According to MVS, ferberite (ferrous tungstate) (biaxially strained by +0.75% in the (001) plane) has a net spin moment of 0.67 μB/atom.